The initial uptake of RuO4 after the inhibitor (dimethylamino)dimethyl(octyl)silane (100 Pa; a layer with a one-molecule gap in each cell wherever it stays, which leaves SiOCH with none) on pristine Cu(111) against a methylated amorphous SiO2 model of SiOCH bearing 2.8 Si-CH3 and 1.4 OH groups per nm² (precursor at 10 Pa) was studied in transition-state theory on optB88-vdW//r2SCAN+rVV10 (no better than guessing on published processes) (remark: r2SCAN+rVV10 missed its lab check on sticking probabilities; first steps on ideal surfaces, not a film's selectivity; one patch of a glass that a learned potential made; the slab may have a lower form; this approach missed its lab check on selectivity; uptake on Cu(111) may be too high; uptake on SiOCH may be too low), where its log10 of the ratio of the uptake rate on Cu(111) to that on SiOCH at 150 °C equals 12.0, its log10 of the ratio of the uptake rate on Cu(111) to that on SiOCH at 250 °C equals 10.5 and its log10 of the ratio of the uptake rate on Cu(111) to that on SiOCH at 350 °C equals 9.5.